Simulation summary

orthorhombic V₃Ru (space group Cmcm), 99Ru Mössbauer parameters / r2SCAN / δ(Ru) relative to metallic Ru 0.24 mm/s / ruthenium nuclear quadrupole coupling e²Qq -0.21 mm/s / Vzz at the Ru nucleus -2.70 ×10²¹ V/m² / Ru-site field-gradient asymmetry parameter 0.18